First-principles data

[PBEsol+DMFT] MoVSe4 (Pmma): largest local d moment surviving at long times in the paramagnet = 0.469 Bohr magnetons, largest instantaneous d-electron local moment = 1.886 Bohr magnetons
[PBEsol+DMFT] cubic CoZnSb (F-43m, No. 216): largest local d moment surviving at long times in the paramagnet = 0.207 Bohr magnetons, largest instantaneous d-electron local moment = 1.329 Bohr magnetons